Calculated properties

Formula & System & Theory & Remark & Result \\
\hline
amorphous InGaZnO4 surface with 6.9 OH groups per nm² & band of the O-H stretch of hydrogen-bonded OH bonded to In and Zn (one mode per cell), 1.2 nm² cell & r²SCAN+rVV10 & one small patch, and a learned potential made the glass & mean length of the bonds involved in the stretch 0.968 Å; longitudinal interatomic force constant (Cartesian IFC) of the bond 47.0 eV/Å²; H···O hydrogen bond distance 2.14 Å \\
reaction cyclo[CH2CHCHCHCHCH]* → C6H6* + H* on Rh(111) precovered with 7.9 CO per nm² & 1.01 nm² cell & rev-vdW-DF2 & this method missed its lab check on clean surfaces' barriers & activation barrier relative to the adsorbed reactant 0.33 eV; reverse activation barrier from the separately adsorbed products 0.94 eV; E_TS(covered) − E_TS(clean), both relative to the gas phase 0.77 eV \\
gaseous Si(SiH3) & name: (silyl)silicon & PBE0-D3(BJ)//ωB97X-D3(BJ) & - & adiabatic IE 7.77 eV \\
intermediate in the aqueous cleavage of the Si-O bond of Si(OH)2-O in the ring Si(OH)2O(Si(OH)2O) (a cluster model of strained SiO2) by acid hydrolysis with H3O⁺ & 3 further explicit waters, etchant at 1 mol/L, associative path; at this point: adduct & ωB97M-V/SMD//B3LYP-D4 & - & Wiberg index of the scissile Si–O bond to the leaving group 0.59; IAO atomic charge at the Si centre 1.89 e; IAO charge on the leaving O -1.01 e \\
gas-phase reaction Al(CH2CHCH2)(C2H5)2 → Al(CH2CHCH2)(C2H5) + C2H5 & - & a collision-limit estimate on ωB97M(2)//PBE0-D3(BJ) with Lindemann falloff & not checked against measurements & log10 of an upper bound on the rate constant in s⁻¹ at 300 °C, in 100 Pa of N2 -9.1 \\
gaseous SnCl3(O2CH) & name: trichloro(formato)tin & binary-encounter-Bethe (BEB) theory on Hartree-Fock orbitals with an ωB97M-V threshold & not checked against measurements & 100 eV total electron ionisation (EI) cross-section 15.3 Å²; 200 eV total electron ionisation (EI) cross-section 12.3 Å²; 500 eV total electron ionisation (EI) cross-section 7.30 Å²; 1000 eV total electron ionisation (EI) cross-section 4.44 Å² \\
Zr-substitutional Hf in freestanding ML 1T-ZrSe2 & - & r²SCAN+rVV10 & not checked against measurements & formation energy when neutral (from hcp Hf and hcp Zr) 0.09 eV \\
pyridine adsorbate on a bare W(110) slab & coverage 0.88 per nm², intact & vdW-DF2 & - & shortest bond length between an N atom of the adsorbate and an W atom of the surface 2.17 Å \\
amorphous oxide of In and Zn in the atomic ratio 2:1 & In atom (neighbours O at 2.05, 2.13, 2.18, 2.19 and 2.19 Å; nearest metal In at 3.03 Å; 2.13 Å from the defect) at an O vacancy (charge +1; the missing O was bonded to 3 In; nearest metals In at 2.0 Å, In at 2.1 Å, In at 2.9 Å, In at 3.2 Å and In at 3.7 Å) & r2SCAN & not checked against measurements; a learned potential made the glass; it may ionize in a larger cell; this method's Ga and In couplings were 30 to 70% too small in two measured radicals; the isotropic part lacks core polarization; this form is never the stable one in HSE06 & isotropic hyperfine interaction with the indium-115 nucleus 386 MHz; smallest-magnitude eigenvalue of the In-115 hyperfine matrix 380 MHz; ¹¹⁵In HFCC (intermediate-magnitude principal component) 380 MHz; principal ¹¹⁵In hyperfine coupling constant of greatest magnitude 398 MHz \\
gaseous TaF4(NH2) & name: amidotetrafluorotantalum & ωB97M-V//ωB97X-D3(BJ) & - & N 2p weight in the hole orbital created by vertical ionization 84 %; Ta 5d weight in the hole orbital created by vertical ionization 8 %; F 2p weight in the hole orbital created by vertical ionization 6 %; rms radius of the hole orbital for vertical ionization 1.3 Å \\
ZrO2 with the monoclinic P21/c structure and 12.5% cationic substitution by Ti & clamped to the polar phase's (001) plane at -2% biaxial strain, in its own lowest orientation, one quasi-random Zr28Ti4O64 cell & r²SCAN+rVV10 & - & Q_Bader(Ti), mean 2.35 e; Q_Bader(Zr), mean 2.68 e; Q_Bader(O), mean -1.32 e \\
the reaction CH2CCH* → CHCCH* + H* on Si-terminated IrSi(011) (axes b < a < c) & - & harmonic transition-state theory on rev-vdW-DF2 & this method missed its lab check on barriers & log10 of the forward rate coefficient in s⁻¹ at 200 °C 1.8; log10 of the forward rate coefficient in s⁻¹ at 300 °C 3.8; log10 of the forward rate coefficient in s⁻¹ at 400 °C 5.3; log10 of the reverse rate constant in s⁻¹ at 300 °C, per site at unit coverages 4.9 \\